{"compound": "bare (110)-oriented molybdenum surface", "system": "surface Mo atom (bonded to 10 Mo, and to Cl of the adsorbate; 0.1 Å above the adsorbate-free surface's top heavy atom) beside intact adsorbed SiMe3Cl, adsorption density 0.89 nm⁻²", "method": "PBEsol ΔSCF on r2SCAN+rVV10 geometries", "remark": "its lab check passed, but had no case like this; at best metastable, as a reacted form is lower", "Mo 3d5/2 binding energy (referenced to the Fermi level, calibrated to one measured line) [eV]": 227.77, "Mo 3d5/2 relative binding energy (substrate line set to zero) [eV]": -0.13}